First-principles data

Rb4TlNp3Se8 in R-3m, 237Np Mössbauer spectrum; r2SCAN+rVV10; Np IS vs. NpAl₂: 11 mm/s
NaCoNp2S4 in Cmcm, 237Np Mössbauer spectrum; r²SCAN; Np IS vs. NpAl₂: 21 mm/s
Ba₃NpO₆ (barium neptunium oxide) in C2/m, #12, 237Np Mössbauer effect; r²SCAN; Np IS vs. NpAl₂: -62 mm/s
Rb2Ca2NpO6 in C2/m, 237Np Mössbauer spectrum; r²SCAN; Np IS vs. NpAl₂: -60 mm/s
RbCa₂NpBr₈ (rubidium calcium neptunium bromide) in P2/m, #10, 237Np Mössbauer effect; r²SCAN; Np IS vs. NpAl₂: 31 mm/s
NaBaNpBr₆ (sodium barium neptunium bromide) in P3̄1c, #163, 237Np Mössbauer effect; r²SCAN; Np IS vs. NpAl₂: 29 mm/s
LiBaNpN3 in Cmcm, 237Np Mössbauer spectrum; r²SCAN; Np IS vs. NpAl₂: -46 mm/s